Computed values

alpha-aluminium oxide, Ni_{i} defect, charge +1, spin 1/2, about Ci symmetry, nucleus: Al with 6 O at 1.83 to 1.99 Å, 3.7 Å from the atom with the most spin, mean of 2 alike
functional: DD-PBE0 on HSE06 geometries
quadrupole coupling eQVzz/h of ²⁷Al: -3.87 MHz
net spin on the atom (in its Voronoi cell): 0.000 electrons

gaseous ScCl3(PMe3), name: trichloro(trimethylphosphine)scandium
functional: ωB97X-D3(BJ)
Hirshfeld charge on the Sc atom: 0.43 e
Hirshfeld charge on each Cl atom: -0.27 e
Hirshfeld charge on the trimethylphosphine ligand: 0.39 e

gas-phase dissociative ionization e⁻ + Ta(NtBu)(NMe2)2 → Ta(NtBu)(NMe2) + NMe2⁺ (rearranged) + 2 e⁻
functional: r2SCAN-D4//ωB97X-D3(BJ)
remark: not checked against measurements
thermochemical threshold energy at 0 K: 9.92 eV

clean (111) surface of aluminum, surface Al atom (bonded to 9 Al, and to O of the adsorbate; 0.2 Å above the adsorbate-free surface's top heavy atom) beside intact adsorbed Si(OEt)4, areal coverage of 0.91 per square nanometer
functional: RPBE ΔSCF on r2SCAN+rVV10 geometries
remark: its lab check passed, but had no case like this
core-level Al 2p3/2 binding energy (from the Fermi level, calibrated to one measured line): 73.08 eV
core-level Al 2p3/2 binding-energy shift (relative to the substrate's own line): 0.43 eV

hafnium diboride (P6/mmm), Cl_{i} defect, lowest-energy site, Cl coordinated by 2 B
functional: r²SCAN
Bader charge of Cl: -1.48 e
Bader volume of Cl: 13.1 Å³

monoclinic hafnium dioxide (P21/c), Nb_{Hf}–N_{i}, charge +1, spin 1/2, about C1 symmetry, nucleus: Hf with 6 O at 2.03 to 2.24 Å and 1 N at 2.21 Å, 2.21 Å from the atom with the most spin
functional: DD-PBE0 on HSE06 geometries
remark: this charge is never the stable one
net spin on the atom (in its Voronoi cell): 0.002 electrons

SiO2/GaN stack with interfaces on the polar GaN faces, N atom (bonded to 4 Ga at 1.89 to 2.01 Å; 2.8 Å from the defect's centre; 1.4 Å into the GaN from the interface at the Ga face (0001) of GaN) at an O vacancy with added F (charge 0; spin moment 1 μB; 1.0 Å into the amorphous SiO2 from the interface at the Ga face (0001) of GaN) in a stack
functional: HSE
remark: one small model of the interface
intrinsic-atomic-orbital (IAO) charge of N (ground state): -0.87 e

titanium silicocarbide (P63/mmc), rhodium diffusion via vacancies, on the Si sublattice, in a pair with one Si vacancy
functional: optB86b-vdW on r2SCAN geometries
remark: not checked against measurements; a lower path may be missing; activation energies built on it missed their lab check
migration barrier (within the (001) plane): 0.75 eV
top of the highest hop in which the guest moves (above the lowest guest-vacancy pair): 0.17 eV

amorphous 4:1:1 indium-gallium-zinc oxide, O atom (bonded to 3 In; 3.98 Å from the defect) at interstitial H (charge -1; as a hydroxyl; nearest metals Zn at 2.4 Å, In at 2.5 Å, Zn at 2.7 Å, In at 2.8 Å and In at 3.0 Å)
functional: r²SCAN
remark: not checked against measurements; a learned potential made the glass; it may ionize in a larger cell; metals trap two of the electrons, and in HSE06 such forms are almost never as stable as charge +1; without the cell's charged background, about 0.2 eV higher per unit of positive charge; with the core hole its sign may differ
initial-state O 1s binding-energy shift (relative to its element's mean in the defect-free film): -0.20 eV
initial-state O 1s binding-energy shift (relative to the same atom without the defect): 0.06 eV

(0001) face of bare cobalt, ordered monolayer of the thiol C11H25NS (R-SH → RS* + ½ H2, R = 11-aminoundecyl), coverage 4.76 molecules nm⁻², 1 per surface cell
functional: optB88-vdW on rev-vdW-DF2 geometries
remark: not checked against measurements; uncertain by about 0.2 μB
change in the ferromagnetic slab's spin moment on coating: -0.7 μB per molecule

beta-gallia, V_{Ga}–H_{i}, at the Ga site with 4 O neighbors (average distance 1.84 Å), spin moment 1 μB in the +1 charge state and 2 μB in the 0 charge state, with the +1 charge state in a metastable structure
functional: HSE
remark: may be a broken-symmetry spin state; one charge is never the lowest (negative U); the spin is unsure
mass-weighted displacement ΔQ between the charge states (+1/0): 2.45 amu^½ Å
largest displacement of an atom between the charge states (+1/0): 0.18 Å

a-InGaO (In:Ga = 3:1), O atom (bonded to 2 In and 1 Ga; to 3 In and 1 Ga without the defect; 3.39 Å from the defect) at interstitial H (charge +1; as a hydroxyl; nearest metals Ga at 2.4 Å, In at 2.6 Å, In at 2.7 Å, In at 2.8 Å and In at 3.1 Å)
functional: r²SCAN
remark: not checked against measurements; a learned potential made the glass; without the cell's charged background, about 0.2 eV higher per unit of positive charge; with the core hole its sign may differ
initial-state O 1s binding-energy shift (relative to its element's mean in the defect-free film): 0.64 eV
initial-state O 1s binding-energy shift (relative to the same atom without the defect): 0.25 eV

amorphous HfO2 on amorphous Al2O3, Al atom (bonded to 3 O at 1.78 to 1.89 Å and 1 Hf at 3.10 Å; 1.4 Å from the defect's centre; at the interface) at an O vacancy (charge 0; 0.1 Å into the amorphous Al2O3 from the interface) in a stack
functional: HSE
remark: one small model of the interface; a lower structure may be missing
intrinsic-atomic-orbital (IAO) charge of Al (ground state): 0.71 e

elemental silicon, complex of a substitutional gold impurity and a vanadium interstitial defect, charge +2, spin 1, about C2v symmetry, nucleus: V with 9 Si at 2.45 to 2.77 Å and 1 Au at 2.75 Å, part of the defect and with the most spin
functional: DD-PBE0 on HSE06 geometries
net spin on the atom (in its Voronoi cell): 1.820 electrons

gaseous FeO(OH), name: hydroxooxoiron
functional: binary-encounter-Bethe (BEB) theory on Hartree-Fock orbitals with an ωB97M-V threshold
remark: not checked against measurements; its ionization threshold is unsure; a ground state's spin is unsure
electron-impact ionization rate coefficient (Maxwellian electrons, kT = 2 eV): 8.2e-17 m³/s
electron-impact ionization rate coefficient (Maxwellian electrons, kT = 3 eV): 8e-16 m³/s

amorphous In-Ga-Zn oxide (In:Ga:Zn = 3:1:1), O atom (bonded to 3 In and 1 Zn; 3.61 Å from the defect) at an O vacancy holding one H (charge +1; as H on metal; the missing O was bonded to 2 In, 1 Ga and 1 Zn; nearest metals Ga at 1.8 Å, Zn at 2.3 Å, In at 2.6 Å, In at 2.9 Å and In at 3.1 Å)
functional: r²SCAN
remark: not checked against measurements; a learned potential made the glass; without the cell's charged background, about 0.2 eV higher per unit of positive charge; with the core hole its sign may differ
initial-state O 1s binding-energy shift (relative to its element's mean in the defect-free film): -0.03 eV
initial-state O 1s binding-energy shift (relative to the same atom without the defect): 0.01 eV

clean (110) surface of molybdenum, band of the rock of CH3 bonded to Al and Mo (the higher in wavenumber of 2 such; one mode per cell) at the reacting site after the step AlHMe2 → AlMe2* + H*, 1.1 nm² surface cell
functional: r2SCAN+rVV10
remark: such values missed their lab check in r2SCAN+rVV10; the product may have lower forms
harmonic wavenumber: 642 cm-1
harmonic wavenumber with D in place of H: 489 cm-1

adsorbate-free α-quartz SiO2(0001) slab capped by siloxane linkages, reaction ZrCl4 → ZrCl3* + Cl* (dissociative adsorption), cell area 1.44 nm²
functional: transition-state theory on HSE06-D3(BJ)//r2SCAN+rVV10 with a ωB97M-V cluster correction
remark: r2SCAN+rVV10 missed its lab check on barriers; may be largely strain
log10 of the rate of crossing the barrier in s⁻¹ (from the gas at 1 Torr, per free site, 100 °C): -43.8
log10 of the rate of crossing the barrier in s⁻¹ (from the gas at 1 Torr, per free site, 200 °C): -34.4
log10 of the rate of crossing the barrier in s⁻¹ (from the gas at 1 Torr, per free site, 300 °C): -28.3
log10 of the rate of crossing the barrier in s⁻¹ (from the gas at 1 Torr, per free site, 400 °C): -23.9
log10 of the rate constant of crossing the barrier in s⁻¹ (from the adsorbed state, 100 °C): -38.7
log10 of the rate constant of crossing the barrier in s⁻¹ (from the adsorbed state, 200 °C): -28.1

single Y atom adsorbed on Ni(100)
functional: r2SCAN+rVV10
remark: this method missed its lab check on metal adatoms
adsorption energy from the free atom (negative if bound): -5.960 eV

SiO2 on the polar planes of SiC (4H polytype), Si atom (bonded to 3 C at 1.90 to 1.91 Å and 1 Si at 2.59 Å; 2.8 Å from the defect's centre; 0.5 Å into the 4H-SiC from the interface at the Si face (0001) of 4H-SiC) at an O vacancy with added 2 H (charge +2; 1.2 Å into the amorphous SiO2 from the interface at the Si face (0001) of 4H-SiC) in a stack
functional: r2SCAN ΔSCF on HSE06 geometries
remark: atoms' shifts narrowly missed their lab check; one small model of the interface; the passivant doesn't stay bonded at the defect; the frozen core made Si's shifts 12% too large in test molecules
core-level Si 2p binding-energy shift (relative to the same atom without the defect): 0.55 eV

indium(III) phosphide, Rh_{In} defect, N↑ − N↓ equivalent to 2 μB at q = 0 and 3 μB at q = -1
functional: HSE06 + one-dimensional multiphonon theory
remark: the spin is unsure; from an extrapolated curve; other routes probably dominate; such values missed their lab check badly, and real capture can be far faster
direct multiphonon capture cross-section at 300 K (hole capture at charge -1): 7.6e-20 cm²
direct multiphonon capture cross-section at 150 K (hole capture at charge -1): 4.6e-22 cm²
direct multiphonon capture cross-section at 450 K (hole capture at charge -1): 2e-18 cm²
direct multiphonon capture coefficient at 300 K (hole capture at charge -1): 1.1e-12 cm³/s
activation energy of the capture cross-section near 300 K (hole capture at charge -1): 0.21 eV

one Se atom on free-standing monolayer h-BN with a single B vacancy whose 3 rim atoms are replaced by O, in its as-landed position
functional: r2SCAN+rVV10
remark: within the noise
harmonic wavenumber of the guest with the sheet held still (2nd highest mode): 78 cm-1
harmonic wavenumber of the guest with the sheet held still (3rd highest mode): 73 cm-1

Ga in place of one Si atom 4.5 Å below the Mo/Si-terminated tetragonal MoSi2(110) surface
functional: RPBE on rescaled rev-vdW-DF2 geometries
remark: the same calculation in rev-vdW-DF2 missed its lab check on pure metals
substitution energy (Ga taken from gaseous GaH3 minus 3/2 H2, Si returned to solid Si): -0.48 eV

amorphous 1:1:4 indium-gallium-zinc oxide, O atom (bonded to 1 Ga and 2 Zn; 3.86 Å from the defect) at an O vacancy (charge 0; the missing O was bonded to 3 Zn; nearest metals Zn at 1.6 Å, Zn at 1.7 Å, Zn at 2.1 Å, Zn at 3.0 Å and Zn at 3.0 Å)
functional: HSE06 on r2SCAN geometries
remark: such values missed their lab check; a learned potential made the glass
quadrupole coupling C_Q of ¹⁷O: 6.05 MHz

Sb_Si defect 2.1 Å beneath the Sc-terminated (010) surface of ScSi, axes c < a < b
functional: BEEF-vdW on rescaled rev-vdW-DF2 geometries
remark: the same calculation in rev-vdW-DF2 missed its lab check on pure metals; reference state: run without spin, though it may be magnetic
segregation energy (from the like site 5.4 Å deep, negative if this site is favored): -0.04 eV

gas-phase dissociative ionization e⁻ + SbH2(NMe2) → SbH2 + NMe2⁺ (rearranged) + 2 e⁻
functional: ωB97M-V//ωB97X-D3(BJ)
remark: not checked against measurements
thermochemical threshold energy at 0 K: 7.76 eV

amorphous 5:1:3 indium-gallium-zinc oxide, O atom (bonded to 1 Ga and 2 Zn; to 1 In, 1 Ga and 1 Zn without the defect; 2.97 Å from the defect) at interstitial H (charge -1; as a hydroxyl; nearest metals Ga at 2.3 Å, Zn at 2.4 Å, In at 2.7 Å, Zn at 2.8 Å and In at 2.9 Å)
functional: r²SCAN
remark: such values missed their lab check; a learned potential made the glass; it may ionize in a larger cell; metals trap two of the electrons, and in HSE06 such forms are almost never as stable as charge +1; includes a lasting rearrangement of the glass
quadrupole coupling C_Q of ¹⁷O: 4.35 MHz
field-gradient asymmetry η: 0.44

Ru2Al3 (I4/mmm), Os migration by the vacancy mechanism, on Al's site, paired with a vacancy of Al, rich limits set by the pure elements or spontaneous vacancies, ignoring other compounds
functional: r²SCAN
remark: this method missed its lab check; an upper bound; diffusion in real samples may be far faster
activation energy of diffusion with equilibrium vacancies (Ru-rich): 2.68 eV
activation energy of diffusion with equilibrium vacancies (Al-rich): 3.96 eV

RuCp2 adsorbed on bare θ-TaN(0001), ending in Ta, intact molecule, surface coverage 1.12 nm^-2
functional: r2SCAN+rVV10
remark: this method missed its lab check; the program warned about an electronic state; partly dissociated, with a bond stretched by over 18%; the surface is metastable, as it has a lower form
adsorption energy (negative if bound): -5.76 eV

SiH2Cl adsorbed on Si-terminated IrSi(011) (axes b < a < c) precovered with 4.4 PF3 per nm², supercell area of 1.57 nm²
functional: RPBE//rev-vdW-DF2
remark: the same calculation in rev-vdW-DF2 missed its lab check on clean surfaces
formation energy (against SiH4(g), HCl(g) and H2(g)): -0.03 eV
change in adsorption energy from the clean surface (positive if weaker): 1.61 eV

bare Cu2O(111) surface, surface Cu atom (bonded to 2 H and O, and to Si of the adsorbate; 0.3 Å below the adsorbate-free surface's top heavy atom) beside reacted SiH3(NiPr2) (split into C6H16NSi (on Cu and O) and H (on Cu)), areal coverage of 0.81 per square nanometer
functional: r2SCAN ΔSCF on r2SCAN+rVV10 geometries
remark: its lab check passed, but had no case like this; another termination may be more stable; the surface is metastable, as it has a lower form; includes a rearrangement of the slab; its calibration, in a metal, may not carry over; other products may be lower; less sure for a transition metal in a compound
core-level Cu 2p3/2 binding energy (from the vacuum level of the adsorbate-free surface, calibrated to one measured line): 938.08 eV

bond-breaking attack by aqueous HF, with H3O⁺ present, on the Zr–O bond of the Zr-silicate model cluster Zr(OH)3–OSi(OH)3, with 3 extra waters treated explicitly, 1 mol L⁻¹ preassembled etchant, metal first coordinates the incoming group
functional: ωB97M-V/SMD//B3LYP-D4
remark: this method missed its lab check; includes the metal's uptake of water; the metal may hold too few waters; forms with a further bridge, which can be much lower, were left out
Gibbs energy of the second transition state relative to the separated reactants (3 H transfers, 25 °C): -84.8 kJ/mol
Gibbs energy of the third transition state relative to the separated reactants (Zr-O breaks, 25 °C): -68.1 kJ/mol